First-principles data

Task: estimate the PBEsol result for the vacancy–Mg complex (VY–MgY) in cubic yttrium(III) oxide [Ia-3, No. 206] (in the lowest form on its migration path) (remark: the pair may not be bound; a rival form or path lies close; not checked against measurements).
Answer: lowest eigenvalue of the elastic dipole tensor in charge state -4, with the Fermi level at the VBM (positive for lattice expansion) 5.4 eV, intermediate principal component of the defect elastic dipole in charge state -4, Fermi energy at the valence-band maximum, positive for a defect that expands the host 7.1 eV and maximum principal elastic dipole, charge -4, E_F − E_VBM = 0 (positive for expansion) 15.7 eV

Task: estimate the HSE06 result for a S interstitial defect (S_i) in CuAu-I ordered In0.5Ga0.5As [P-4m2, No. 115] (an ordered alloy, in the lowest form on its migration path) (remark: a rival form or path lies close; not checked against measurements).
Answer: lowest principal value of the force dipole tensor at defect charge q = 0 (positive when it dilates the crystal) 3.1 eV, median of the three elastic dipole tensor eigenvalues for the defect with charge 0 (positive when the crystal tends to expand) 5.5 eV and P_1 in the 0 charge state (elastic dipole principal values ordered P_1 ≥ P_2 ≥ P_3, positive for dilatation of the crystal) 17.3 eV

Q: What does HSE06 give for the Ta–Ba complex (TaHf–BaHf) in monoclinic hafnium dioxide (in its lowest form at each charge) (remark: not checked against measurements)?
A: The lowest eigenvalue of the elastic dipole tensor in charge state -1, with the Fermi level at the VBM (positive for lattice expansion) is 14.2 eV, the intermediate principal component of the defect elastic dipole in charge state -1, Fermi energy at the valence-band maximum, positive for a defect that expands the host is 22.5 eV and the maximum principal elastic dipole, charge -1, E_F − E_VBM = 0 (positive for expansion) is 32.7 eV.

Q: What does HSE06 give for an Ar interstitial defect (Ar_i) in theta-aluminium oxide [C2/m, No. 12] (in the lowest form on its migration path) (remark: not checked against measurements)?
A: The lowest principal value of the force dipole tensor at defect charge q = 0 (positive when it dilates the crystal) is 15.9 eV, the median of the three elastic dipole tensor eigenvalues for the defect with charge 0 (positive when the crystal tends to expand) is 24.2 eV and the P_1 in the 0 charge state (elastic dipole principal values ordered P_1 ≥ P_2 ≥ P_3, positive for dilatation of the crystal) is 27.4 eV.